Simulation summary

Q: What does r2SCAN meta-GGA give for Y₃GaAl₂ (space group P3̄m1, trigonal)?
A: The reflectivity (450 nm) is 62 %, the reflectivity (550 nm) is 62 %, the reflectivity (633 nm) is 62 % and the reflectivity (650 nm) is 62 %.